Computed values

α-Al2O3, La–Ge complex (La_Al–Ge_Al), in its lowest form at each charge
functional: DD-r2SCAN
remark: not checked against measurements
lowest principal value of the defect elastic dipole, q = +1, Fermi energy at the valence-band maximum (expansion positive): 26.5 eV
intermediate principal value of the elastic dipole tensor (positive = expansive) for charge state +1, Fermi level at the VBM: 36.0 eV
largest principal value of the elastic dipole tensor in charge state +1 with the Fermi level at the VBM (positive for lattice expansion): 36.0 eV

amorphous Al3O3N, reaction Al-N + H2 → Al-H + H-N of one molecule with one Al-N bond, at one 1.92 Å bond picked for a low transition state, with the attacked Al bonded to 1 O and 3 N, and the leaving N to 4 Al at angles of 101°, 106° and 133° to the bond
functional: PBE0-D3(BJ) on r2SCAN+rVV10 geometries
remark: barely checked against measurements; a learned potential made the glass; other bonds change too; probably about 0.2 eV too low, to judge by coupled cluster on molecules; the search is unsure in glasses with a metal
relative TS energy ΔETS (w.r.t. the gas-phase reactant and guest-free glass): 1.35 eV
Ea (from the molecule's lowest state next to the bond): 0.80 eV

dissociation of adsorbed RuOF4 into adsorbed RuOF3 and F on F-precovered Ru(0001) (11.8 F atoms per nm²), 1.02 nm² cell
functional: RPBE//rev-vdW-DF2
remark: it binds differently on the clean surface
ΔETS relative to the clean surface (gas-phase reference for both): 6.37 eV

reaction Hf(MeCp)2(CH3)* → Hf(MeCp)2* + CH3* on Hf/N-terminated HfN(100)
functional: RPBE//rev-vdW-DF2
Ea from the adsorbed reactant: 0.54 eV

RuSi in Pm-3m, Re on Ru's site, rich limits set by the pure elements or spontaneous vacancies, ignoring other compounds
functional: DFT (r2SCAN)
remark: not checked against measurements
heat of solution of bulk rhenium at the Ru-rich limit: -0.35 eV
heat of solution of bulk rhenium at the Si-rich limit: -0.62 eV

wurtzite AlN in P63mc, Mg on Al's site next to Ti on Al's site, charge +1, spin 1/2, about Cs symmetry, nucleus: Al with 4 N at 1.87 to 1.91 Å, 1.91 Å from the atom with the most spin, mean of 2 alike
functional: r2SCAN on HSE06 geometries
²⁷Al quadrupolar coupling constant: 5.09 MHz
local spin population from Voronoi analysis: -0.004 electrons

bixbyite-structure In2O3(111) surface hydroxylated with 3.4 bridge-bonded OH per nm², reaction O-SnMe(NMe2)2* + H2O → O-SnMe(NMe2)(OH)* + HNMe2 (co-reactant's ligand exchange; following O-H* + SnMe(NMe2)3 → O-SnMe(NMe2)2* + HNMe2; the grafted Sn is bonded to one O of the surface), 1.78 nm² cell
functional: rev-vdW-DF2//r2SCAN+rVV10
remark: not checked against measurements
pre-reaction adsorption energy, negative when bound: -0.73 eV
energy of the separated products relative to the separated reactants: -0.30 eV
ΔE_rxn from the separated reactants to the adsorbed products, prior to desorption: -0.68 eV
desorption energy of the gas-phase product: 0.38 eV

phosphorus-substituted AlN in the wurtzite structure at an anion-site concentration of 8.33%, stress-free, Al48P4N44 cell, uniform polarization reversal through the layered hexagonal structure
functional: HSE06 on r2SCAN+rVV10 geometries
calculated band-gap energy (at the transition state): 3.86 eV